First-principles data

Crystal & Space group & System & Method & Remark & Electron affinity [eV] & experiment \\
\hline
SnGeSSe & Pm, no. 6 & 2D slab, layer count 2 & rVV10 & doubtful & 3.5 & - \\
NbVO$_{5}$ (0 1 0) & Cm, no. 8 & slab thickness = 3.7 Å & r²SCAN & - & 4.5 & - \\
In5GaSe6 & Cm & sheet, 2 layers & PBE+D3(BJ) & doubtful & 4.5 & - \\
rutile-type silicon(IV) oxide (1 0 0) & - & slab thickness = 12.6 Å & GGA-PBE & - & 3.8 & SiO2 (phase not stated): electron affinity 0.9 eV \\
α-copper indium selenide (1 1 0) & - & slab thickness = 8.3 Å & PBE+D3(BJ) & - & 4.2 & CuInSe2 (I-42d): electron affinity 4.6 eV \\
In3Ga3Se5Te & Cm & sheet, 2 layers & PBE+D3(BJ) & doubtful & 4.1 & - \\
Ga$_{2}$AsSb & - & film with its surfaces parallel to the (11$\bar{2}$0) planes, ≈8-Å-thick layer, film plane {110} in the underlying cubic frame, outermost As exchanged for P & PBEsol+D3(BJ) & - & 3.9 & - \\
BiSbSe$_{2}$Te & - & 2D slab & PBE+D3 & - & 4.7 & - \\
Al2GaInP4(010) surface & Cm & 9.8 Å thick & HSE06@PBE & - & 4.2 & - \\
SnSiO$_{4}$ (1 0 0) & P$\bar{4}$2$_{1}$m, no. 113 & slab thickness = 6.8 Å & GGA-PBE & - & 5.7 & - \\
Si$_{5}$C (1 0 0) & I$\bar{4}$m2, no. 119 & 7.1 Å layer with hydrogen surface passivation & GGA-PBEsol & - & 4.0 & - \\
β-tritin tetranitride (0001) & - & slab thickness = 8.6 Å & GGA-PBEsol & - & 5.7 & - \\
Pt$_{2}$SSe$_{2}$Te (0 1 0) & Cm, no. 8 & slab thickness = 3.8 Å & GGA-PBE & - & 4.1 & - \\
Y$_{2}$Ni$_{2}$BiSb (11$\bar{2}$0) & R3m, no. 160 & slab thickness = 4.5 Å & GGA-PBE & - & 3.1 & - \\
lanthanum yttriate (11$\bar{2}$0) & P$\bar{3}$m1, no. 164 & slab thickness = 3.8 Å & GGA-PBEsol & - & 1.5 & - \\
TaVO$_{5}$ (1 0 0) & Pmn2$_{1}$, no. 31 & slab thickness = 7.5 Å & GGA-PBEsol & - & 5.1 & - \\
LuInO3 & R-3 & (0001) surface, 9.8 Å film & HSE06@PBE & - & 1.4 & - \\
Tl$_{2}$ClI & Amm2, no. 38 & 2D slab, 1L & rev-vdW-DF2 & doubtful & 2.9 & - \\
orthorhombic silver indium disulfide (1 1 0) & - & slab thickness = 10.6 Å & PW91 & - & 5.1 & - \\
h-magnesium monoxide (0001) & - & slab thickness = 6.3 Å & r²SCAN & - & 1.9 & MgO (Fm-3m): electron affinity 1 eV \\
magnesium metagermanate (0 0 1) & C2/m, no. 12 & slab thickness = 11.9 Å & HSE06@PBE & - & 4.3 & - \\
InSbTe3 & R3m & sheet, 1 layer & DFT-LDA & doubtful & 5.2 & - \\
Ga$_{3}$PAs$_{2}$ (10$\bar{1}$0) & P6$_{3}$mc, no. 186 & slab thickness = 3.4 Å & HSE06@PBE & - & 3.1 & - \\
GeSi$_{3}$ (0 1 0) & Pmc2$_{1}$, no. 26 & 13.4 Å layer with hydrogen surface passivation & DFT-LDA & - & 3.9 & - \\
Ti$_{4}$N$_{4}$Cl$_{3}$Br & Fmm2, no. 42 & 2D slab, layer count 2 & PBE0 & doubtful & 5.4 & - \\
In$_{2}$AlP$_{2}$As (11$\bar{2}$0) & P3m1, no. 156 & slab thickness = 6.2 Å & GGA-PBE & - & 4.6 & - \\
magnesium titanium trioxide (1 0 0) & C2/m, no. 12 & slab thickness = 12.7 Å & PBE+U & - & 3.7 & - \\
GaAlP$_{2}$ (0 1 0) & Pmc2$_{1}$, no. 26 & slab thickness = 13.3 Å & r²SCAN & - & 3.7 & - \\
germanium (1 1 0) & Ia$\bar{3}$, no. 206 & 7.4 Å layer with hydrogen surface passivation & GGA-PBEsol & - & 3.9 & - \\
Al$_{2}$SeS & P3m1, no. 156 & 2D slab, layer count 4 & DFT-LDA & - & 4.4 & - \\
sudovikovite (platinum(IV) selenide) & - & 2D slab, 1L & rev-vdW-DF2 & - & 4.6 & - \\
lanthanum oxide fluoride (1 1 0) & F$\bar{4}$3m, no. 216 & slab thickness = 8.2 Å & DFT-LDA & - & 1.2 & - \\